DFT results

We ran r2SCAN molecular dynamics on the recoil ejection of MoCl from the surface of Cl/Mo(110) at a coverage of 1.2 atoms/nm² (kick along the outward normal to the group MoCl as a whole with ligands that it shared with its neighbours, which has 10 Mo-Mo and 2 Cl-Mo bonds to the surface and whose Mo lies 1.92 Å below the highest atom, 0.84 nm² cell at 0 K, one trajectory after a recoil of 9.083 eV) and found that its height gain of the MoCl after 155.69 fs is 3.54 Å, its height gain of the MoCl after 204.81 fs is 4.01 Å and its height gain of the MoCl after 276.26 fs is 4.52 Å.